DFT results

Compound; Symmetry; Case; Theory; Remark; Result
orthorhombic nickel monosilicide (NiSi); Pnma; Al in an interstitial position (Alᵢ); RPBE on r2SCAN geometries; "not checked against measurements; it pushes an atom of Ni off its site"; E_sol(Al) vs. bulk Al 2.06 eV
cyclo[CH2CH2CH2CH2CH2] adsorbed on Al-terminated γ-TiAl(110); -; -; rev-vdW-DF2; this method missed its lab check; "Ead (negative = bound) -0.37 eV; formation energy (reference species: CH₄(g), H₂(g)) 3.09 eV"
O-transfer channel of the gas-phase Ni(CO)₃ + N₂O reaction leading to NiO(CO)₃ + N₂; -; -; CCSD(T)//ωB97X-D3(BJ); "the same calculation in ωB97M-V missed its lab check on activation energies; a far lower saddle may exist; its basis overbinds saddles with such heavy atoms, so the barrier is probably too low"; Δ‡H at 298 K (triplet PES, referenced to separated reactants) 230.4 kJ mol⁻¹
rock-salt MgO; -; (111) film clamped to the lattice of VN, space group R-3m; r2SCAN+rVV10; not checked against measurements; "average length of the bonds to magnesium 2.068 Å; minimum Mg bond distance d_min 2.068 Å; effective coordination number of Mg 6; maximum Mg displacement from the ideal position 0.00 Å; maximum O displacement from the ideal position 0.00 Å"
alpha-quartz silicon dioxide; P3₂21; Cu in an interstitial position (Cuᵢ), charge +2, spin 1/2, about C1 symmetry, nucleus: Si with 4 O at 1.57 to 1.69 Å, 2.76 Å from the atom with the most spin, the lower in isotropic coupling's size of 2 such; HSE06 hybrid DFT; the isotropic part lacks core polarization; "isotropic part of the ²⁹Si hyperfine tensor 3.51 MHz; anisotropic ²⁹Si hyperfine constant b (A∥ = a + 2b) -0.51 MHz"
initially bare Si0.5Ge0.5(100), with buckled dimers (p(2×2)), after adsorbing 4.9 F per nm²; -; removal of one surface atom as SiF3(g), 1.23 nm² cell; r2SCAN+rVV10; "not checked against measurements; a rebuilt layer, which a real surface needn't reach; an upper bound; one random arrangement of the alloy"; E_rem, lowest value among the sites found, any ligands sourced from the surface 2.82 eV
reaction cyclo[CH2CH2CH2CH2CH2CH]* → cyclo[CH2CH2CH2CH2CHCH]* + H* on Si-terminated hexagonal MoSi2(10-11); -; -; harmonic transition-state theory on rev-vdW-DF2; this method missed its lab check on barriers; "log10 of the forward rate constant in s⁻¹ at 200 °C 0.1; log10 of the forward rate constant in s⁻¹ at 300 °C 2.4; log10 of the forward rate constant in s⁻¹ at 400 °C 4.0; log10 of the backward rate constant in site⁻¹ s⁻¹ at 300 °C and unit coverages 0.9"
otherwise H-covered GaN(0001); -; reaction C2H5* + H* → C2H6(g) (recombinative desorption) at two neighbouring top atoms (Ga-C2H5 and Ga-H), H on three top atoms in four, 1.05 nm² cell; transition-state theory on RPBE//r2SCAN+rVV10; r2SCAN+rVV10 missed its lab check on barriers; "log₁₀ of the first-order rate constant for barrier crossing at 700 °C, in s⁻¹ 2.4; log₁₀ of the first-order rate constant for barrier crossing at 900 °C, in s⁻¹ 4.3; log₁₀ of the first-order rate constant for barrier crossing at 1100 °C, in s⁻¹ 5.6"
amorphous gallium zinc oxide with an atomic Ga:Zn ratio of 2:1; -; "Ga atom (neighbours O at 1.85, 1.87 and 1.92 Å; H at 1.58 Å; nearest metal Zn at 2.81 Å; 1.58 Å from the defect) at an O vacancy holding one H (charge +1; as H on metal; the missing O was bonded to 2 Ga and 1 Zn; nearest metals Ga at 1.8 Å, Zn at 2.2 Å, Ga at 2.8 Å, Ga at 3.1 Å and Ga at 3.3 Å)"; LAK ΔSCF on r2SCAN geometries; "not checked against measurements; a learned potential made the glass; without the cell's charged background, about 0.2 eV higher per unit of positive charge"; gallium 2p core-level binding energy minus its mean value in the film without defects -0.09 eV
layered hexagonal GaN alloyed with Nd (16.7% of the cation sublattice), flat layers imposed; -; stress-free, one quasi-random Ga40Nd8N48 cell; DFT (PBEsol); not checked against measurements; "lattice parameter a 3.440 Å; c lattice parameter 4.883 Å"
reaction InCl(PH₃)(g) + e⁻ → In(PH₃)⁺(g) + Cl⁻(g) + e⁻; -; -; r2SCAN-D4//ωB97X-D3(BJ); not checked against measurements; thermodynamic threshold energy at 0 K 6.22 eV
Al on Mo's site in free-standing monolayer 2H-MoTe2; -; -; r2SCAN+rVV10 + SOC; such values missed their lab check; "(0/+) CTL above the VBM -0.26 eV; (0/+) CTL below the CBM 1.30 eV; (+1/0) transition level referenced to vacuum -5.21 eV; (-/0) CTL above the VBM 0.59 eV; (-/0) CTL below the CBM 0.44 eV; (0/-1) transition level referenced to vacuum -4.35 eV"
underdense amorphous InGaZnO₄ of density 5.24 g/cm³; -; metal atom (of those within 4 Å) whose 1s level changes most at interstitial H (charge +1); r2SCAN ΔSCF; "not checked against measurements; a learned potential made the glass; some sites include a lasting rearrangement of the glass"; "1σ spread of the In 3d core-level binding-energy shift over 6 sites where that atom is In 0.26 eV; 1σ spread of the Zn 2p core-level binding-energy shift over 14 sites where that atom is Zn 0.28 eV"
a single Mo adatom on Ir(111) under 1.5% of biaxial tension; -; -; DFT (PBEsol); the same calculation in r2SCAN+rVV10 missed its lab check on metal adatoms; ΔE_ads from the free atom (negative = exothermic) -6.079 eV
O-precovered Ru(0001) (0.25 ML, hcp sites, 2×2); -; "C atom (bonded to 2 H and 2 C; one of 4 alike) of intact adsorbed HexSH, coverage 0.99 per nm²"; r2SCAN+rVV10; -; "carbon–hydrogen bond length 1.10 Å; interatomic distance between bonded C atoms 1.52 Å; Δz above the uppermost heavy atom of the adsorbate-free surface 2.7 Å"
polar orthorhombic (Pca21) ZrO2 with Ce on 6.25% of the cation sites; -; (111) film at -2% biaxial strain, one quasi-random Zr30Ce2O64 cell, uniform polarization reversal with oxygen crossing the cation planes, through Pbcm; r2SCAN meta-GGA; "the same calculation in r2SCAN+rVV10 missed its lab check; real films switch at far lower fields"; "intrinsic switching field from the maximum slope of the energy path, forward 13.7 MV/cm; Ec,int from the path's maximum slope, backward direction 13.1 MV/cm"
monoclinic hafnium dioxide; -; W–vacancy defect pair (W_Hf–V_Hf), in its lowest form at each charge; DD-r2SCAN; not checked against measurements; "lowest principal value of the elastic dipole tensor for q = -2, EF = E_VBM (positive = expansive) -4.9 eV; intermediate principal component of the defect elastic dipole in charge state -2, Fermi energy at the valence-band maximum, positive for a defect that expands the host -3.4 eV; maximum eigenvalue of the elastic dipole tensor Pij for q = -2 and EF = E_VBM (positive = expansive) 8.3 eV"
uncovered (110) face of molybdenum; -; Cl atom (bonded to Al, and to Mo of the surface) of intact adsorbed AlMe2Cl, coverage 0.89 per nm²; PBEsol ΔSCF on r2SCAN+rVV10 geometries; "its lab check passed, but had no case like this; at best metastable, as a reacted form is lower"; Cl 2p3/2 BE (vs. EF, one-point calibration to experiment) 199.02 eV
dissociative attachment (e + CuS → Cu + S⁻, gas phase); -; -; r2SCAN-D4//ωB97X-D3(BJ); not checked against measurements; thermodynamic threshold energy at 0 K 1.05 eV
cubic scandium trialuminide (Al₃Sc); Pm3̄m; random distribution of aluminum vacancies, 12.0 per 100 lattice sites, or 16% of the Al sites; r2SCAN on PBEsol geometries; -; "approximate Sc share of the projected DOS at the Fermi level 72 %; approximate Al share of the projected DOS at the Fermi level 28 %"
gas-phase dissociative ionization e⁻ + HfCl3(NEtMe) → HfCl2(NEtMe) + Cl⁺ + 2 e⁻; -; -; PBE0-D3(BJ)//ωB97X-D3(BJ); not checked against measurements; thermodynamic threshold energy at 0 K 18.25 eV
tetragonal SrTiO₃(001) (clean, SrO-terminated); -; etch step SF4(g) → F (on 2 Sr) + F (on 3 Sr and 1 Ti) + SF2 (on 2 O and 2 Sr) (SF4 breaking its S-F bond), 1.21 nm² cell; ωB97M-V//r2SCAN+rVV10; "not checked against measurements; the path starts from an adduct; the saddle covers only a later part of the step"; "activation barrier relative to the initial state 0.04 eV; transition-state energy relative to the separated reactants -2.63 eV"
polar o-phase (Pca21) ZrO₂ (001) film with 8 layers of metal ions and vacuum on both sides; -; polar axis c, with 1 × (OH⁻ added on the positive face and H⁺ added on the negative face) per 27 Å² cell; HSE06 on r2SCAN+rVV10 geometries; "this method missed its lab check; sensitive to the arrangement of H; the k-mesh can miss a band edge"; "ionisation potential from the bulk valence band maximum at the positively polarised face 7.59 eV; E_vac − E_VBM(bulk) at the negative polar surface 7.36 eV"
P63mc 4H-SiC with 6.25% Sb occupancy of the Si sublattice (3.0×10²¹ cm⁻³); -; periodic array of neutral dopants, site beside 4 C (quasi-cubic), at the undoped r2SCAN lattice, site symmetry 3m, no spin-orbit coupling; r2SCAN meta-GGA; "not checked against measurements; another form is close in energy, and other methods may prefer it"; "Fermi-surface band velocity as a fraction of the undoped band's, corrected for folding by the dopant superlattice 0.98; unfolded spectral weight at the Fermi wave vector kF 94 %; proportion of the band's wavefunction weight on Sb sites at E = EF 20 %; Fermi-surface band character from the original atom on the dopant site, before substitution 4.5 %"